Within HISS, P_S (next to 3 Ti) in trigonal MoTiS2Se2 [No. 156] (substitution level 1/8) is found to have a density of electronic states g(E) within roughly 0.4 eV on either side of the Fermi level of 0.126 states/eV per atom.